Simulation summary

Within HSE06, vanadium on Mo's site beside O on Se's site in free-standing monolayer 2H-MoSe2 (remark: not checked against measurements) is found to have an association energy (positive = bound) for neutral pair from neutral constituents of 0.25 eV.

A S monovacancy in zincblende ZnS (N↑ − N↓ equivalent to 0 μB at q = +2 and 1 μB at q = +1) was studied in r2SCAN (remark: one charge is never the lowest (negative U); such energies were too low in their lab check), where its vertical photoluminescence energy for electron capture at charge +2 equals 0.26 eV, its optical ionization energy (vertical) for electron detrapping from charge +1 equals 2.14 eV, its vertical emission energy for radiative hole capture at charge state +1 equals 0.57 eV and its vertical photoionisation energy for hole release from charge state +2 equals 2.45 eV.